HSE gives a Si dangling bond (backed by two Si and one Ge, a model of the Pb1 centre) near the interface of SiO2/Si0.5Ge0.5(001) strained to Si (1.0 Å into the Si0.5Ge0.5 from interface 1, total charge -1, reaction: Si-H → H in one of that atom's back bonds) (remark: one path at one site in one model; the bonds that change differ from those named; this method missed its lab check) an energy of the final state relative to the neutral passivated site alone and an electron at the conduction edge of Si0.5Ge0.5 of 2.09 eV.